1. Mg/Zr co-substituted wurtzite-type AlN with cation fractions x_Mg = 12.5% and x_Zr = 12.5% and the dopants successively filling adjacent cation planes normal to [0001], no applied stress or strain, modeled with an Al36Mg6Zr6N48 cell: r2SCAN+rVV10 mean Bader charge on Mg atoms 1.69 e
2. wurtzite GaN (P63mc), Pb on Ga's site, charge 0, spin 1/2, about C3v symmetry, nucleus: Ga with 4 N at 1.93 to 1.95 Å, 6.78 Å from the atom with the most spin, mean of 6 alike: HSE06 (remark: the isotropic part lacks core polarization) isotropic hf interaction constant a of ⁶⁹Ga 7.31 MHz, ⁶⁹Ga anisotropic hyperfine parameter b (A∥ = a + 2b) 0.37 MHz
3. Ge(OH)3-OSiH3 + H2O (aqueous Ge–O cleavage, SiGe oxide cluster model), without additional explicit water molecules, etchant 1 mol L⁻¹, direct path (no adduct): PBE0-D3(BJ)/SMD//B3LYP-D4 (remark: this method missed its lab check; the change with temperature is unreliable) common logarithm of the transition-state theory (TST) rate per bond per second in pure water at 80 °C -3.3, common logarithm of the transition-state theory (TST) rate per bond per second in pure water at 160 °C -1.3
4. electron-attachment-induced fragmentation of vapor-phase CrF5 into CrF4⁻ and neutral F: CCSD(T)//ωB97X-D3(BJ) (remark: not checked against measurements; a large triples correction) reaction threshold energy from thermochemistry at 0 K -2.08 eV
5. amorphous InZnO_x (In/Zn = 1/5), Zn atom (bonded to 5 O; to 4 O without the defect; 2.47 Å from the defect) at interstitial H (charge -1; as a hydroxyl; nearest metals Zn at 2.2 Å, Zn at 2.3 Å, Zn at 2.4 Å, Zn at 2.4 Å and Zn at 2.5 Å): r2SCAN (remark: such values missed their lab check; a learned potential made the glass; metals trap two of the electrons, and in HSE06 such forms are almost never as stable as charge +1; includes a lasting rearrangement of the glass) C_Q(⁶⁷Zn) 18.1 MHz, electric-field-gradient (EFG) asymmetry η 0.75
6. gaseous GeMeI3, name: triiodo(methyl)germane: binary-encounter-Bethe (BEB) theory on G0W0 levels//ωB97X-D3(BJ) (remark: not checked against measurements) total electron ionization cross section at 10 eV 0.196 Å², total electron ionization cross section at 12 eV 2.55 Å², total electron ionization cross section at 15 eV 6.87 Å², total electron ionization cross section at 20 eV 12.7 Å², total electron ionization cross section at 30 eV 19.5 Å², total electron ionization cross section at 50 eV 23.2 Å²
7. a-InGaZnO (In:Ga:Zn = 2:3:1), O atom (bonded to 1 In and 2 Ga; 2.74 Å from the defect) (the lower in coupling of 2 such) at interstitial H (charge -1; as H on metal; nearest metals In at 1.9 Å, In at 2.0 Å, Ga at 3.0 Å, Ga at 3.2 Å and In at 3.4 Å): r2SCAN (remark: such values missed their lab check; a learned potential made the glass; the structure isn't a minimum in HSE06; usually not the lowest form at this charge) oxygen-17 quadrupolar coupling C_Q 3.74 MHz, electric-field-gradient (EFG) asymmetry η 0.55
8. second transition state for cleavage of the Si–O bond in the SiO2 cluster model Si(OH)2F-OSiH3 by HF2⁻ in water, 2 further explicit waters, etchant at 1 mol/L, associative path; at this point: H transfer: B3LYP-D4/C-PCM (remark: the vibrations don't confirm a saddle) Si–O distance to the leaving group 1.867 Å
9. a-InGaZnO (In:Ga:Zn = 5:1:6), O atom (neighbours Ga at 1.86 Å (which has 4 O), Zn at 2.01 Å (4 O), Zn at 2.04 Å (4 O), In at 2.23 Å (4 O); 3.32 Å from the defect) at an O vacancy with one H 3.3 Å away (charge -1; as H on metal; the missing O was bonded to 2 In and 2 Zn; the metals nearest to the vacant site are In at 1.6 Å, Zn at 1.8 Å, Zn at 2.0 Å, Zn at 2.3 Å and Zn at 3.6 Å): r2SCAN (remark: such values missed their lab check; a learned potential made the glass; it may ionize in a larger cell; metals trap two of the electrons, and in HSE06 such forms are almost never as stable as charge +1; the sign means little, as η is near 1) oxygen-17 quadrupolar coupling C_Q -2.06 MHz, electric-field-gradient (EFG) asymmetry η 0.86
10. product complex of the gas-phase ligand exchange Co(Me-amd)2 + SiH2Cl2 → Co(Me-amd)Cl + SiH2ClN(C(CH3)(NCH3))(CH3), quartet; Me-amd: N,N'-dimethylacetamidinate: r2SCAN-D4//ωB97X-D3(BJ) (remark: not checked against measurements) enthalpy change from the free reactants at 298 K -102.6 kJ mol⁻¹
11. bare (110)-oriented Mo, band of the Mo-O stretch of O bonded to C and three Mo (the higher in wavenumber of 2 such; one mode per cell) at the reacting site before the step OMe* + H* → MeOH (earlier: MeOH dissociates at a bond to H), 1.1 nm² per periodic cell: rev-vdW-DF2 (remark: such values missed their lab check in r2SCAN+rVV10) harmonic vibrational wavenumber ν̃ 383 cm^-1
12. cadmium telluride (CdTe), hydrogen interstitial, total magnetic moment 1 μB for q = 0 and 0 μB for q = -1: HISS (remark: one charge is never the lowest (negative U); such values missed their lab check) lattice relaxation energy in charge state 0, starting from the relaxed structure of charge state -1 0.90 eV
13. silicon (Si), complex formed by sulfur on a lattice site and gold on a lattice site, total magnetic moment 2 μB for q = +1 and 1 μB for q = 0: HISS + one-dimensional multiphonon theory with HSE06 coupling (remark: the spin is unsure; from an extrapolated curve; other routes probably dominate; depends on where the coupling is taken; such values missed their lab check badly, and real capture can be far faster) electron capture cross section by direct multiphonon emission at 300 K for the defect in charge state +1 9.6e-23 cm²
14. layered hexagonal (held flat) AlN with Sb on 8.33% of the cation sites, stress-free, one quasi-random Al44Sb4N48 cell: HSE06 on r2SCAN+rVV10 geometries (remark: not checked against measurements) total energy relative to the wurtzite structure 293.9 meV per formula unit
15. triclinic Ge4Se3S (P-1, #2), tellurium-for-selenium substitution, ordered compound, not a random alloy, Wyckoff site 2i, 3 × Ge at d_avg = 2.56 Å: r2SCAN+rVV10 net atomic charge of Te from Bader analysis, defect charge state 0 -0.39 e
16. bare Rh(111), C atom (in C2H6N; bonded to 3 H and N; one of 2 alike) of the adsorbed product of the step SiMe3* → SiMe2* + Me* (earlier: SiMe3(NMe2) dissociates at its bond to NMe2), coverage 1.01 per nm²: r2SCAN+rVV10 (remark: the product may have lower forms) smallest bond length d(C–H) 1.10 Å, max. C-H bond distance 1.11 Å, C-N bond distance 1.46 Å, height z (z = 0 at the top heavy atom of the adsorbate-free surface) 2.6 Å
17. diffusion of the interstitial F along the coincidence interface of Al3Sc(111) with Ta-terminated WC-type TaN(0001), matched at 1:4 surface cells, rotated by 0°, TaN strained by -1.6% and -1.6%: PBEsol (remark: the same calculation in r2SCAN missed its lab check; an idealized interface) E_seg relative to the same defect in bulk Al3Sc (negative = bound) -0.23 eV
18. amorphous Ga-Zn oxide (Ga:Zn = 2:1), H atom (of a hydroxyl; nearest O at 0.976 and 2.01 Å; its O has Ga at 2.00 Å (which has 5 O), Ga at 2.14 Å (5 O), Zn at 2.15 Å (4 O)) at interstitial H (charge -1; as a hydroxyl; nearest metals Ga at 2.5 Å, Zn at 2.6 Å, Ga at 2.7 Å, Zn at 2.7 Å and Zn at 2.9 Å): LAK on r2SCAN geometries (remark: such values missed their lab check, which had only other elements; a learned potential made the glass; metals trap two of the electrons; includes a lasting rearrangement of the glass) ²H quadrupolar coupling constant (C_Q) 0.259 MHz, electric-field-gradient (EFG) asymmetry η 0.02
19. A-type lanthanum(III) oxide, complex formed by the hydrogen interstitial and a silicon-for-lanthanum substitution, q = -2: r2SCAN Bader charge on a single O atom at 0.6 Å from the defect centre -1.55 e, Bader charge on a single La atom at 2.0 Å from the defect centre 2.06 e, Bader charge on a single La atom at 2.5 Å from the defect centre 2.07 e, Bader charge on a single La atom at 2.6 Å from the defect centre 2.07 e, Bader charge on a single O atom at 2.7 Å from the defect centre -1.56 e, Bader charge on a single O atom at 2.8 Å from the defect centre -1.36 e
20. β-Si3N4(10-10) with a mixed termination of 4.5 NH2 nm⁻² and 4.5 NH nm⁻², etch step (*N)3Si(NH2) + HCl(g) → (*N)2SiCl(NH2) + *NH (HCl breaking the Si-N back bond), A_cell = 1.32 nm²: transition-state theory on HSE06-D3(BJ)//r2SCAN+rVV10 with a ωB97M-V cluster correction (remark: r2SCAN+rVV10 missed its lab check on barriers; a higher saddle may lie on the way; the saddle covers only a later part of the step) log₁₀[r(1 Torr, 600 °C)/s⁻¹] for reaction from the gas phase (r per free site) -3.4
21. one Cr atom on free-standing pristine monolayer 1H-WSe2, at 6% biaxial tension: RPBE on r2SCAN+rVV10 geometries (remark: the same calculation in r2SCAN+rVV10 missed its lab check) binding energy at the most stable site, relative to the free atom (positive = bound) 1.40 eV
22. wurtzite AlN (P63mc), Hf on Al's site, net spin 1 μB at charge 0 and 2 μB at charge -1: HISS + one-dimensional multiphonon theory with HSE06 coupling (remark: the spin is unsure; such values missed their lab check badly, and real capture can be far faster) electron capture cross section by direct multiphonon emission at 300 K for the defect in charge state 0 7.8e-15 cm²
23. bare (100)-oriented germanium surface with asymmetric dimers in a primitive (2×2) pattern, O atom (in MoO2; bonded to Mo) of the adsorbed product of the step MoO2Cl* → MoO2* + Cl* (earlier: MoO2Cl2 dissociates at its bond to Cl), θ = 0.78 nm⁻²: r2SCAN on r2SCAN+rVV10 geometries (remark: the product may have lower forms; less sure, as electrons probably drifted into a level that the hole pulls down) atoms-in-molecules (AIM) charge on O with the core vacancy present and its charge counted -0.60 e, screening electrons gained by the adsorbate with the core hole (Bader count, which overstates charge transfer) 0.63
24. SiCl3 on δ-Ni2Si(100) in the b < a < c setting, Ni-terminated, precovered with SiCl (5.7 nm⁻²), slab cell with a surface area of 1.05 nm²: RPBE//rev-vdW-DF2 (remark: the same calculation in rev-vdW-DF2 missed its lab check on clean surfaces; the layer rearranges into a higher form than its reference, and a lower one may exist) E_f [HCl(g)/SiH4(g)/H2(g) reference] -0.95 eV, adsorption energy relative to that on the clean surface (positive = destabilized) 1.86 eV